Computed values

Crystal  Space group  Functional  Length of lattice vector a [angstrom]  Unit cell dimension c [angstrom]  Density [g/cm³]  Mean NN distance [angstrom]  Minimum interatomic distance [angstrom]
rhombohedral La2WO6  R-3  PBE  6.414  15.58  5.003  2.027  1.940